## ruthenium (P6_3/mmc), randomly placed Cu atoms on Ru sites, 6.2 for every 100 atomic sites of the perfect crystal
LDA on PBEsol geometries results
Fermi-level DOS per atom: 0.83 states/(eV atom)

## Si dangling bond back-bonded to three O atoms near the Si(001)/SiO2 interface, model 3, 3.6 Å into the amorphous SiO2 from interface 2, total charge 0, reaction: Si-H + HCl → Si-Cl + H2
RPBE results
remark: one path at one site in one model; not checked against measurements
reactant-state energy measured from the neutral passivated site and a gas-phase HCl molecule at infinite separation: 0.47 eV
energy of the transition state with respect to a lone neutral passivated site and a free HCl molecule: 1.95 eV
E_final − [E(isolated neutral passivated site) + E(HCl, gas)]: 0.09 eV
reaction energy at infinite separation of reactants and products: -0.56 eV

## amorphous ternary oxide containing indium and zinc in a mole ratio of 2 to 1, O atom (neighbours Zn at 1.94 Å (which has 4 O), Zn at 1.95 Å (4 O), Zn at 1.96 Å (4 O), Zn at 1.97 Å (4 O); 2.59 Å from the defect) at an O vacancy holding one H (charge +1; as H on metal; the missing O was bonded to 2 In and 2 Zn; nearest metals Zn at 2.2 Å, Zn at 2.3 Å, In at 2.3 Å, In at 2.6 Å and In at 3.0 Å)
r2SCAN ΔSCF results
remark: not checked against measurements; a learned potential made the glass; without the cell's charged background, about 0.2 eV higher per unit of positive charge
O 1s chemical shift in binding energy, referenced to the average of all O sites in the defect-free film: 0.57 eV

## a free-standing (100) film of 6 cation layers cut from polar orthorhombic (Pca21) HfO2, polar axis c, 1×2 cell, bare, doped with 1 Ta for Hf and 1 N for O per 51 Å² cell, dopants in the second cation layer
r2SCAN+rVV10 results
remark: this method missed its lab check; the doped film is only metastable; the doped film is only metastable with the dopants in the middle
dopant segregation energy referenced to the mid-film site, negative when segregation is favored: -0.201 eV per Ta

## amorphous InGaZnO_x (In/Ga/Zn molar ratio 1/2/1), O atom (bonded to 2 Ga and 1 Zn; 2.91 Å from the defect) at an O vacancy holding one H (charge -1; as H on metal; the missing O was bonded to 1 In and 2 Zn; nearest metals Zn at 1.7 Å, Zn at 1.9 Å, In at 2.3 Å, Ga at 3.3 Å and Ga at 3.7 Å)
LAK on r2SCAN geometries results
remark: such values missed their lab check; a learned potential made the glass; metals trap two of the electrons, and in HSE06 such forms are almost never as stable as charge +1
C_Q (e²qQ/h) of ¹⁷O: 5.49 MHz

## wurtzite GaN (P63mc), N on Ga's site, charge -2, spin 1, about C1 symmetry, nucleus: N with 1 N at 1.27 Å and 2 Ga at 1.91 to 1.92 Å, 1.27 Å from the atom with the most spin
r2SCAN on HSE06 geometries results
remark: the state is in doubt; the ground state is unsure; in a test radical the isotropic part was over 25% off the all-electron value
isotropic hyperfine parameter A_iso of ¹⁴N: 16.8 MHz
¹⁴N dipolar HFCC A_dip (A∥ = A_iso + 2A_dip): 9.03 MHz

## gaseous TeI4, name: tellurium tetraiodide
binary-encounter-Bethe (BEB) theory on G0W0 levels//ωB97X-D3(BJ) results
remark: not checked against measurements
total ionisation cross section σ_ion for 10 eV electrons: 1.15 Å²
total ionisation cross section σ_ion for 12 eV electrons: 4.56 Å²
total ionisation cross section σ_ion for 15 eV electrons: 10.2 Å²
total ionisation cross section σ_ion for 20 eV electrons: 17.2 Å²
total ionisation cross section σ_ion for 30 eV electrons: 24.9 Å²
total ionisation cross section σ_ion for 50 eV electrons: 28.5 Å²

## hydrogenated amorphous silicon carbide (a-SiC:H, 42 at.% H, Si40C44H60 cell), one CH4 molecule, at one cell's bottleneck, in a ring of 9 Si and 9 C atoms, centred 1.29 Å from the nearest atom of the undisturbed glass, closest contact H to H 1.69 Å, at the transition state
r2SCAN+rVV10 results
remark: the glass is a bond-switching model
guest harm. vib. freq. (13th highest, glass fixed): 370 1/cm
guest harm. vib. freq. (14th highest, glass fixed): 290 1/cm

## Ni(CH2CHCH2)2 adsorbed on Si-terminated NiSi2(111) precovered with 7.8 Cl per nm², 1.15 nm² cell
rev-vdW-DF2 results
remark: it may split as it lands
r_max(Ni–C), adsorbate-internal bonds: 2.03 Å
d(C–C) in the adsorbate: 1.41 Å

## aqueous AlCl2(H2O)-SbH2 + HCl reaction (Al–Sb cleavage, AlSb cluster model), 3 additional explicit water molecules, 1 M preassociated etchant, direct pathway without adduct formation
ωB97M-V/C-PCM//B3LYP-D4 results
remark: this method missed its lab check; the change with temperature is unreliable; the metal has fewer neighbors than in many solids, so may react far more easily than its film; the metal may hold too few waters; ωB97M-V's barriers on metals are below measured ones
log10 k (Eyring, per bond, k in s⁻¹, 80 °C, 1 M preassociated etchant): 4.1

## SiO2/GaN (polar faces), O atom (bonded to 2 Si at 1.60 to 1.64 Å with an angle of 157°; 2.2 Å from the defect's centre; 3.1 Å into the amorphous SiO2 from the interface at the Ga face (0001) of GaN) at an O vacancy (charge 0; 2.5 Å into the amorphous SiO2 from the interface at the Ga face (0001) of GaN) in a stack
r2SCAN ΔSCF on HSE06 geometries results
remark: atoms' shifts narrowly missed their lab check; one small model of the interface
O 1s core-level shift relative to the same atom in the defect-free structure: -0.15 eV

## S/ZrN(100) with 9.5 S atoms nm⁻² adsorbed on the originally clean surface, surface area of 0.84 nm² per cell
RPBE//r2SCAN+rVV10 results
remark: a rebuilt layer, which a real surface needn't reach; the slab may be too thin
Φ: 6.04 eV
change in surface work function compared with the surface before modification: 3.92 eV

## a-SiO2 at a surface coverage of 4.1 OH/nm², reaction (O)2Zr(NMe2)2* + H2O → (O)2Zr(NMe2)(OH)* + HNMe2 (co-reactant's ligand exchange; following O-H* + Zr(NMe2)4 → O-Zr(NMe2)3* + HNMe2 and then O-H* + O-Zr(NMe2)3* → (O)2Zr(NMe2)2* + HNMe2; the grafted Zr is bonded to two O and one OH of the surface), in-plane supercell area of 1.45 nm²
rev-vdW-DF2//r2SCAN+rVV10 results
remark: r2SCAN+rVV10 missed its lab check on barriers; a barrierless path may exist; one patch of a glass that a learned potential made
Ea (from the adsorbed state): 0.33 eV
transition-state energy relative to the separated reactants: -0.40 eV
backward activation energy from the adsorbed product complex: 1.17 eV
overall kinetic barrier (largest E_later − E_earlier over all pairs of states, counting desorption): 1.07 eV

## zinc oxide (P6_3mc), Cd on Zn's site at the threading edge (a-type) dislocation, Burgers vector 1/3⟨11-20⟩, line along [0001], glide plane (1-100), core structure: 8 ring, one defect per 10.4 Å of line
HSE06 on r2SCAN geometries results
remark: the same calculation in r2SCAN missed its lab check in Si
defect–dislocation interaction energy, attraction counted as positive, Fermi energy 0.21 eV above the valence band edge: 0.89 eV
defect–dislocation interaction energy, attraction counted as positive, Fermi energy 2.45 eV above the valence band edge: 0.89 eV

## (110)-oriented germanium in which every top surface atom carries one H atom, etch step (*Ge)(*GeH)2Ge(OCH3) + HCl(g) → (*Ge)(*GeH)GeCl(OCH3) + *GeH2 (HCl breaking the Ge-Ge chain bond), simulation cell of 1.36 nm²
transition-state theory on HSE06-D3(BJ)//r2SCAN+rVV10 with a ωB97M-V cluster correction results
remark: r2SCAN+rVV10 missed its lab check on barriers
log10 of the reaction rate per free site in s⁻¹ from the gas phase at 1 Torr and 25 °C: -26.4
log10 of the reaction rate per free site in s⁻¹ from the gas phase at 1 Torr and 250 °C: -13.8
log10 of the reaction rate per free site in s⁻¹ from the gas phase at 1 Torr and 600 °C: -6.9
common logarithm of the rate coefficient in s⁻¹ for crossing the barrier from the adsorbed state at 25 °C: -20.9
common logarithm of the rate coefficient in s⁻¹ for crossing the barrier from the adsorbed state at 250 °C: -6.4
common logarithm of the rate coefficient in s⁻¹ for crossing the barrier from the adsorbed state at 600 °C: 1.3

## In2O3 in the amorphous state, In atom (neighbours O at 2.06, 2.10, 2.15, 2.17 and 2.18 Å; nearest metal In at 2.93 Å; 2.42 Å from the defect) at an O vacancy (charge +2; the missing O was bonded to 4 In; nearest metals In at 2.4 Å, In at 2.4 Å, In at 2.4 Å, In at 2.5 Å and In at 3.1 Å)
HSE06 ΔSCF on r2SCAN geometries results
remark: not checked against measurements; a learned potential made the glass; without the cell's charged background, about 0.2 eV higher per unit of positive charge
In 3d chemical shift in binding energy, referenced to the average of all In sites in the defect-free film: 0.07 eV

## hydroxyl-covered m-HfO2(-111) with terminal OH at 2.3/nm², bridging OH at 2.3/nm² and H2O at 2.3/nm², surface O atom (bonded to H and Hf, and to Ti of the adsorbate; donating an H bond to O; 0.1 Å below the adsorbate-free surface's top heavy atom) beside the adsorbed product of the step O-H* + Ti(OiPr)4 → O-Ti(OiPr)3* + iPrOH, adsorbed at an areal density of 0.76/nm²
r2SCAN ΔSCF on r2SCAN+rVV10 geometries results
remark: its lab check passed, but had no case like this; the product may have lower forms
O 1s core ionization energy (relative to the vacuum level of the surface with no adsorbate, calibrated using one experimental peak): 535.78 eV
O 1s core-level shift with respect to the substrate line: 1.04 eV
O 1s XPS shift due to initial-state effects, measured from the substrate's own peak: 0.43 eV
core-hole screening contribution to the O 1s BE shift relative to the substrate signal: 0.61 eV

## hexagonal La2O3(0001) hydroxylated to 10.0 OH groups/nm², Cl atom (in Cl3Si; bonded to Si; one of 3 alike) of reacted SiCl4 (split into Cl3Si (on O) and Cl (on La)), adsorbed at an areal density of 0.83/nm²
r2SCAN ΔSCF on r2SCAN+rVV10 geometries results
remark: not checked against measurements; one of several forms of this termination; the surface is metastable, as it has a lower form; other products may be lower
initial-state contribution to the Cl 2p3/2 core-level shift relative to Cl bonded to Si in gas-phase SiCl4: -1.86 eV

## wurtzite aluminum nitride (P6_3mc), native Al interstitial, charge 0, Cs symmetry, atom: the defect's Al, with 3 N and 6 Al as neighbours
r2SCAN results
Einstein frequency along the stiffest axis (all other atoms fixed): 561 1/cm
single-atom vibrational frequency along the axis of intermediate stiffness with all other atoms frozen: 436 1/cm
Einstein wavenumber along the softest principal axis (all other atoms fixed): 398 1/cm
highest single-atom vibrational wavenumber in a 72-site cell with one k-point and all other atoms frozen: 560 1/cm

## BAs (F-43m), in compression along [100], other stresses relaxed
r2SCAN results
true stress in compression at 12% strain: 27.0 GPa
true stress in compression at 14% strain: 29.5 GPa
true stress in compression at 16% strain: 31.5 GPa
true stress in compression at 18% strain: 33.0 GPa
true stress in compression at 20% strain: 33.9 GPa
true stress in compression at 22% strain: 34.7 GPa

## O vacancy near the Al2O3/In-terminated InP(001) interface, 1.1 Å into the amorphous Al2O3 from interface 1, the upper cation-terminated (001) face of InP against Al2O3, total charge +1, reaction: H in the O vacancy → the vacancy + H on a nearby anion
r2SCAN results
remark: one path at one site in one model; not checked against measurements
Ea (forward): 1.37 eV

## c-boron nitride, vacancy-H pair (V_B–H_i), charge -1, spin 1/2, about Cs symmetry, nucleus: B with 4 N at 1.53 to 1.58 Å, 1.53 Å from the atom with the most spin, mean of 2 alike
HSE06 results
CQ(¹¹B): 0.39 MHz
asymmetry parameter η: 0.72
spin density integrated over the atom's Voronoi cell: -0.005 electrons
s contribution to the site's PAW-sphere spin magnetisation: -0.004 electrons
atomic p spin population ρp (PAW sphere): -0.012 electrons

## reaction Ir(Me-amd)(CO)2* → Ir(CO)2* + Me-amd* on Ir(111) precovered with 5.6 CO per nm², 1.61 nm² cell, Me-amd: N,N'-dimethylacetamidinate
RPBE//rev-vdW-DF2 results
remark: a lower path may have been missed; DFT didn't follow the whole path
apparent activation energy relative to the gas-phase reactant: 1.79 eV

## oxygen vacancy near the a-La2O3/a-SiO2 interface, 2.4 Å into the amorphous La2O3 from interface 1, total charge 0, reaction: the O vacancy + H2 → 2 H on its cations
r2SCAN results
remark: one path at one site in one model; a doubtful saddle; no saddle lies above both ends; a lower spin state wasn't relaxed; not checked against measurements
reverse barrier: 1.66 eV